Calculated properties

[r2SCAN] Ba4Ag3Au [Pmm2]: formation energy = -0.39 eV per atom
[r2SCAN+rVV10] Rb2MnSiTe4 [I-42m]: formation energy = -0.76 eV per atom
[r2SCAN+U+rVV10] Cs3RbMn2I8 [P-3m1]: formation energy = -1.32 eV per atom
[r2SCAN] Rh3SnB [P4/mbm]: formation energy = -0.45 eV per atom
[r2SCAN] Sc5Ir3 [C2/m]: formation energy = -0.89 eV per atom
[r2SCAN] Ni2CuAl3 [P4/mmm]: formation energy = -0.54 eV per atom
[r2SCAN] SrPt2S4 [P21/m]: formation energy = -0.97 eV per atom
[r2SCAN] Au4Zn4Sn [I4/m]: formation energy = -0.08 eV per atom
[r2SCAN] W2RhIr [Pmmm]: formation energy = -0.23 eV per atom
[r2SCAN] MgHfIn2 [P4/mmm]: formation energy = -0.22 eV per atom
[r2SCAN+rVV10] C14H10HgN6S2 [C2/c]: formation energy = 0.13 eV per atom
[r2SCAN] Y4RhCu3 [Pmm2]: formation energy = -0.41 eV per atom